Calculated properties

Formula, System, Functional, Remark, "E_t − E_V (+2/+1, ML WS2) [eV]", "E_t − E_V (+2/0, ML WS2) [eV]"
O vacancy near the a-HfO2/monolayer-WS2 interface, "interface 1, depth 4.2 Å into a-HfO2, 3 hafnium neighbors", TASK, one site in one model; one charge is only metastable; a lower structure may be missing; the same calculation in HSE06 missed its lab check, 2.39, 2.42